Computed values

## clean ruthenium (0001) versus OH-terminated amorphous SiO2 (4.1 OH/nm²), initial uptake of MoCl5 after the inhibitor aniline (100 Pa; a full layer wherever it stays), precursor at 10 Pa
transition-state theory on r2SCAN+rVV10 (no better than guessing on published processes) results
remark: this method missed its lab check on sticking probabilities; first steps on ideal surfaces, not a film's selectivity; one patch of a glass that a learned potential made; the slab has a lower form; this approach missed its lab check on selectivity; uptake on Ru(0001) may be too high; uptake on SiO2 may be too low
log10 of the ratio of the uptake rate on Ru(0001) to that on SiO2 at 250 °C: 1.0
log10 of the ratio of the uptake rate on Ru(0001) to that on SiO2 at 400 °C: 1.8
log10 of the ratio of the uptake rate on Ru(0001) to that on SiO2 at 550 °C: 2.2